Simulation summary

| crystal | symmetry | system | theory | remark | result |
|---|---|---|---|---|---|
| Cu8 Ti1 | I4/mmm | Mn_Cu (next to 10 Cu and 2 Ti), site fraction 1/24 | DFT (LDA) | - | density of states N(E) averaged over approximately EF ± 0.4 eV 0.667 states/eV per atom; spin polarization ratio near the Fermi energy -13.46 %; largest on-site spin moment 2.383 μ_B |
| Co2 Ge1 Zn1 | P4/mmm | - | BEEF-vdW | doubtful: the cells may be in different spin or electronic states, so their differences needn't come from the stated change | density of states N(E) averaged over approximately EF ± 0.4 eV 0.610 states/eV per atom |